Formula	Space group	System	Theory	Remark	Result
Cd3Hg3S2Se4	P3m1, trigonal	-	PET-OMat-S (machine-learned potential)	-	G_VRH 15.05 GPa; Hill-averaged Young's modulus 40.66 GPa; stiffness matrix element C11 66.36 GPa; stiffness matrix element C12 38.37 GPa; stiffness matrix element C13 30.66 GPa; stiffness matrix element C33 75.70 GPa
NaH2N	P-421m	-1% biaxial strain in the (001) plane	LDA	-	calculated smallest direct gap 2.769 eV
ordered Sr2NCl0.5I0.5	R-3m, rhombohedral	-	r2SCAN	without LO-TO splitting	top zone-centre optical mode 433 1/cm
Rb2ThAu2Se4	C2/m, monoclinic	in the unit cell of Rb2ThAu2Te4	r2SCAN	without LO-TO splitting	top zone-centre optical mode 175 1/cm
TaRu2Pt	I-4m2, tetragonal	-	HSE06	-	DOS near EF (about ±0.2 eV) 0.419 states/eV per atom; average Fermi velocity 5.759 10⁵ m/s; G_VRH 180.9 GPa; Hill-averaged Young's modulus 454.5 GPa; stiffness matrix element C11 461.0 GPa; stiffness matrix element C12 256.4 GPa
HfCuAl2	P4/mmm, tetragonal	-	r2SCAN	-	electron-phonon resistivity at 300 K 11.5 uOhm cm
TaZn2Al	P4/mmm, tetragonal	-	HSE06	-	V/N 15.1 Å3/atom
ordered InP0.6Sb0.4	R3m, rhombohedral	-	PBEsol	-	G_VRH 23.99 GPa; Hill-averaged Young's modulus 62.65 GPa; stiffness matrix element C11 88.78 GPa; stiffness matrix element C12 39.11 GPa; stiffness matrix element C13 31.40 GPa; stiffness matrix element C33 102.9 GPa